Simulation summary

With r²SCAN+rVV10, we obtain for orthorhombic Ca2MgSbAs (space group Cmc21) an electron density of states mass of 0.54 m_e, an effective density of conduction states at 300 K of 9.9e+18 per cm³, a distance to the next conduction band of 0.75 eV, a hole mass of 1.0 m_e, a hole density of states mass of 1.4 m_e and an effective density of valence states at 300 K of 4.1e+19 per cm³.
With r²SCAN, we obtain for trigonal BiHfTaO6 (space group P-31c) an electron density of states mass of 1.9 m_e, an effective density of conduction states at 300 K of 6.7e+19 per cm³, a distance to the next conduction band of 0.31 eV, a hole mass of 0.59 m_e, a hole density of states mass of 0.58 m_e and an effective density of valence states at 300 K of 1.1e+19 per cm³.